DFT results

[GGA-PBEsol] Ti4CuAl (space group P4/mmm): mean density of states in a window of roughly ±0.2 eV centred on E_F = 0.921 states/eV per atom
[TPSS] Ag2P2S7 (space group C2/m): mean density of states in a window of roughly ±0.4 eV centred on E_F = 0.532 states/eV per atom
[r2SCAN meta-GGA] LaAuCu2 (space group R3m): D_calc = 9.496 g cm⁻³, mean nearest-neighbour distance = 2.688 Å, a-axis length = 4.320 Å, unit-cell parameter c = 15.03 Å, minimum distance from Au to any other atom = 2.659 Å
[HSE06 hybrid DFT] KAgCl3 (space group R-3c), +1.6% biaxial strain in the (0001) plane, other dimensions held: computed electronic band gap = 0.00 eV
[PET-MAD-S 1.6 (machine-learned potential)] Hg2PoTe (space group P4/mmm): frequency of the lowest Γ-point optical mode (negative values denote imaginary frequencies) = 26.62 cm⁻¹
[MACE-MPA-0 (machine-learned potential)] Bi2CN2O2 (space group P6_3/mmc): volume = 15.9 A^3/atom
[r2SCAN meta-GGA] TiNi4Al5 (space group P4/mmm), -2% (001) biaxial strain: optical reflectivity at a wavelength of 589 nm = 51.70 %, n(589 nm) = 2.474, Im(ñ) at 589 nm = 2.902, n(193 nm) = 1.745, Im(ñ) at 193 nm = 2.296
[vdW-DF-cx] TaPd2 (space group Immm) (remark: doubtful: it includes the strain energy of another functional's geometry): E_f = -0.48 eV per atom
[DFT-LDA] C4H10N4O2 (space group P2_1/c), applied [010]–[001] shear of +3.6%: computed electronic band gap = 4.32 eV
[DFT-LDA] InGa4P2N2Sb (space group Cm): mean density of states in a window of roughly ±0.2 eV centred on E_F = 0.105 states/eV per atom
[r2SCAN meta-GGA] MgTaRu2 (space group Fm-3m): mean density of states in a window of roughly ±0.2 eV centred on E_F = 0.716 states/eV per atom, average electron speed at the Fermi level = 4.247 10⁵ m/s, Hill-averaged shear modulus G_H = 97.20 GPa, aggregate Young's modulus Y (VRH) = 253.4 GPa, elastic stiffness coefficient c11 = 350.8 GPa, elastic stiffness coefficient c12 = 147.1 GPa
[PET-OMAD-S (machine-learned potential)] Nb11Ru (space group Immm): E_f = -0.07 eV per atom
[PET-OMat-S+D3(BJ) (machine-learned potential)] SbS (space group P-3m1), -1% (0001) biaxial strain: strain energy per atom = 1.147 meV atom⁻¹, average of the two in-plane principal stresses (tension taken as positive) = -0.724 GPa
[DFT-LDA] C6H6Cl2N2O (space group P-1) (remark: doubtful: it includes the strain energy of another functional's geometry): E_f = -0.35 eV per atom
[GLLB-SC] GeAs4STe6 (space group P-3m1), +0.5% (0001) biaxial strain: computed electronic band gap = 0.54 eV
[GAM] ZnPd2In (space group P6_3/mmc): E_f = -0.31 eV per atom